Calculated properties

When Nb2TaZrHfN5 in No. 44 (strained +1.2% in shear between [001] and [100]) is calculated with DFT-r2SCAN, the mean NN distance is 2.198 Å, the shortest center-to-vertex distance in the N coordination polyhedron is 2.167 Å and the longest center-to-vertex distance in the N coordination polyhedron is 2.340 Å.
We ran DFT-PBE on Ta3CrC2 in P63/mmc and found that its average volume per atom is 12.7 Å3/atom.
We ran DFT-r2SCAN on AlSb in F-43m and found that its calculated minimum direct band gap is 2.003 eV. In the lab, AlSb (F-43m) shows a smallest direct gap of 2.3 eV (zincblende, 295 K, critical point E0, electroreflectance).
When alpha-manganese(II) telluride ((0001) plane strained biaxially by +2.4%) is calculated with DFT-PBE, the magnetic moment is 0.00 μ_B/atom.
When ZrHf2Se4Te2 in No. 12 ((100) plane strained biaxially by +1.2%) is calculated with PBE+D3(BJ), the strain-induced change in total energy is 1.634 meV/atom and the average in-plane stress (σxx + σyy)/2 (tensile > 0) is 0.875 GPa.
When α-trisilicon tetranitride in No. 159 (uniaxial ε_[0001] = +2.4%, ε⊥ = 0) is calculated with DFT-PBE (remark: doubtful), the strain-induced change in total energy is 7.946 meV/atom.
We ran WC on MnP-type nickel monosilicide (remark: doubtful: the k-mesh, or the interpolation on it, may be too coarse) and found that its N(E) within ~0.2 eV of EF is 0.264 states/eV per atom.
We ran DFT-PBE on TiSn3O8 in Immm (-4.5% uniaxial strain along [100]) and found that its minimum optical phonon frequency ω_min at the Γ point (imaginary modes negative) is 98.51 cm⁻¹.
When Si3Ge7C2 in No. 8 is calculated with DFT-r2SCAN, the crystallographic density Dx is 4.721 g/cm³, the mean NN distance is 2.191 Å, the lattice parameter along the a axis is 13.63 Å, the b is 3.678 Å, the c-axis length is 9.002 Å and the conventional unit-cell parameter β is 106.0 deg.
We ran DFT-r2SCAN on Nb4Ta3ZrN8 in No. 156 and found that its average volume per atom is 10.8 Å3/atom.
We ran SCAN on Mo2WReO12 in No. 107 (uniaxial strain ε = +1.2% along [001]) (remark: doubtful) and found that its N(E) within ~0.4 eV of EF is 0.141 states/eV per atom.
When MgCdC2S6 in No. 148 ((0001) plane strained biaxially by -0.5%) is calculated with PET-MAD-S 1.6 (machine-learned potential), the average volume per atom is 19.3 Å3/atom.